formula & space group & system & lab value & functional & remark & result \\
\hline
Sc3In2AgSe8 & R3m, rhombohedral & - & - & MACE-MPA-0 (machine-learned potential) & - & bulk modulus 51 GPa \\
Sc3In2YN6 & P-3m1, trigonal & - & - & PET-OMAD-S (machine-learned potential) & - & bulk modulus 177 GPa \\
Cd2BeSSe2 & P3m1, trigonal & - & - & HSE06 & - & lattice constant a 6.989 Å; lattice constant b 4.036 Å; lattice constant c 10.07 Å; density 4.955 g/cm³; mean distance to the nearest neighbour 2.376 Å; mean distance from Be to its nearest neighbour 2.055 Å \\
Ba2TiNbO6 & Fm-3m, cubic & - & - & LDA & doubtful: it includes the strain energy of another functional's geometry & formation energy -3.39 eV per atom \\
Ba3Zn3AsP2H3 & R3, rhombohedral & - & - & MACE-MPA-0 (machine-learned potential) & - & shear modulus (Hill average) 32.15 GPa; Young's modulus (Hill average) 79.67 GPa; elastic constant C11 104.1 GPa; elastic constant C12 40.49 GPa; elastic constant C13 27.03 GPa; elastic constant C33 72.01 GPa \\
KTlBa2Br6 & R3 & on the lattice of KTlPb2Br6 & - & HSE06 & - & lowest optical phonon at the zone centre (negative if imaginary) 27.37 cm⁻¹ \\
Y3InO & Pm-3m, cubic & - & - & MACE-MPA-0 (machine-learned potential) & - & bulk modulus 71 GPa \\
AlGeP & R3m, rhombohedral & - & - & SevenNet-0 (machine-learned potential) & - & formation energy -0.39 eV per atom \\
GaAl2N2P & P21 & - & - & LDA & - & volume 13.0 Å³ per atom \\
Ag2Ga2S3Te & C2, monoclinic & - & - & HSE06 & - & mean electron effective mass 0.16 electron masses \\
ScTlSe2 & P6_3/mmc, hexagonal & - & - & r2SCAN & - & formation energy -1.46 eV per atom \\
Al2NP & R3m, rhombohedral & biaxially strained by -4.5% in the (0001) plane & - & r2SCAN & - & energy relative to the unstrained cell 50.62 meV/atom; mean in-plane stress, positive in tension -12.38 GPa \\
TaNi5 & Cmmm, orthorhombic & biaxially strained by -0.75% in the (001) plane & - & HSE06 & - & volume 11.4 Å³ per atom \\
Na4GaBr5 & I4/m, tetragonal & - & - & r2SCAN & - & hole mass (harmonic mean over directions) 0.604 m_e \\
CdMgSSe & R3m, rhombohedral & biaxially strained by -1.5% in the (0001) plane & - & LDA & - & energy relative to the unstrained cell 3.425 meV/atom; mean in-plane stress, positive in tension -1.477 GPa \\
3R-WS2 & - & under uniaxial strain of +2.4% in the [1-100] direction & unstrained WS2 (3R, R3m): optical gap 2.07 eV & rev-vdW-DF2 & - & computed band gap 0.95 eV \\